Simulation summary

Compound & Space group & Theory & Result \\
\hline
Cu$_2$CdGeSe$_2$S$_2$ & Fmm2 & r2SCAN meta-GGA & elastic constant (C44) 35.6 GPa; elastic constant (C55) 36.7 GPa; elastic constant (C66) 16.3 GPa \\
SrTiTeO$_6$ & P312 & r2SCAN meta-GGA & elastic constant (C11) 232 GPa; elastic constant (C12) 114 GPa; elastic constant (C13) 55.0 GPa; elastic constant (C33) 111 GPa; elastic constant (C44) 41.5 GPa; elastic constant (C15) -18.4 GPa \\
Lu3Y13O24 & C2 & r2SCAN meta-GGA & elastic constant (C46) -0.4 GPa \\
Nd4FeOS6 & P63mc & r2SCAN and HSE06 & elastic constant (C11) 125 GPa; elastic constant (C12) 66.5 GPa; elastic constant (C13) 50.7 GPa; elastic constant (C33) 146 GPa; elastic constant (C44) 20.7 GPa \\
brownmillerite Sr$_2$In$_2$O$_5$ & Ima2 & r2SCAN meta-GGA & elastic constant (C11) 161 GPa; elastic constant (C12) 91.7 GPa; elastic constant (C13) 76.3 GPa; elastic constant (C22) 185 GPa; elastic constant (C23) 72.0 GPa; elastic constant (C33) 174 GPa \\
MgMn$_2$SnO$_6$ & R3 & r2SCAN+U and HSE06 & elastic constant (C11) 308 GPa; elastic constant (C12) 140 GPa; elastic constant (C13) 103 GPa; elastic constant (C33) 245 GPa; elastic constant (C44) 70.0 GPa; elastic constant (C14) 10.1 GPa \\
Cd$_5$(BO$_3$)$_3$Cl & Cm & r2SCAN meta-GGA & elastic constant (C11) 180 GPa; elastic constant (C12) 77.4 GPa; elastic constant (C13) 103 GPa; elastic constant (C22) 139 GPa; elastic constant (C23) 89.7 GPa; elastic constant (C33) 150 GPa \\
Ga2GeTe & I-42d & r2SCAN+rVV10 and r2SCAN & elastic constant (C11) 86.5 GPa; elastic constant (C12) 40.6 GPa; elastic constant (C13) 39.5 GPa; elastic constant (C33) 89.0 GPa; elastic constant (C44) 42.7 GPa; elastic constant (C66) 42.9 GPa \\
ZnGaON & Pca21 & r2SCAN meta-GGA & elastic constant (C44) 59.1 GPa; elastic constant (C55) 68.5 GPa; elastic constant (C66) 65.5 GPa \\
MgGaAlO4 & P4122 & r2SCAN meta-GGA & elastic constant (C11) 385 GPa; elastic constant (C12) 84.4 GPa; elastic constant (C13) 153 GPa; elastic constant (C33) 304 GPa; elastic constant (C44) 151 GPa; elastic constant (C66) 81.4 GPa \\
Ca5(BO3)3F & Cm & r2SCAN meta-GGA & elastic constant (C11) 161 GPa; elastic constant (C12) 66.5 GPa; elastic constant (C13) 76.5 GPa; elastic constant (C22) 163 GPa; elastic constant (C23) 56.1 GPa; elastic constant (C33) 148 GPa \\
BaSrAl4O8 & Imm2 & r2SCAN meta-GGA & elastic constant (C11) 153 GPa; elastic constant (C12) 52.8 GPa; elastic constant (C13) 45.0 GPa; elastic constant (C22) 194 GPa; elastic constant (C23) 68.7 GPa; elastic constant (C33) 151 GPa \\